DFT results

a-In–Ga–Zn–O with cation ratio In:Ga:Zn = 1:1:4, O atom (bonded to 2 In and 1 Zn at 1.88 to 2.06 Å), defect-free, melt-quenched sample 3 / r2SCAN (remark: such values missed their lab check; a learned potential made the glass) / C_Q(¹⁷O): 3.28 MHz / quadrupolar asymmetry parameter ηQ: 0.65
polar orthorhombic (Pca21) ZrO2 with Gd on 12.5% of the cation sites and Ta on 12.5% of the cation sites, stress-free, one quasi-random Zr24Gd4Ta4O64 cell / r2SCAN+rVV10 / tr(ε^S)/3 (static, relative): 26.8 / static dielectric tensor component ε11 at fixed strain, with 1 along the long axis a: 22.3 / κ along b (static, fixed strain): 29.0 / static dielectric constant along the polar c axis at fixed strain: 29.2
free-standing (010) slab of polar orthorhombic (Pca21) ZrO₂ with 6 cation layers, bulk P along [001], NH-substituted surfaces (2 O replaced per 27 Å² on each) / HSE06 on r2SCAN+rVV10 geometries (remark: not checked against measurements; sensitive to the arrangement of H; the k-mesh can miss a band edge) / EA (bulk band edge, mean of both faces): 1.37 eV
gaseous CMe2⁺, doublet, cation of: dimethylcarbon / ωB97X-D3(BJ) / Hirshfeld charge of the carbon centre: 0.27 e / Hirshfeld fragment charge per coordinated methyl group: 0.37 e / Hirshfeld spin population on the central C atom: 0.71 / Hirshfeld spin population ρ_spin of each coordinated methyl group: 0.14